First-principles data

At the PW91 level, B2 ScAg in Pm-3m, No. 221 shows a calculated band gap Eg of 0.00 eV.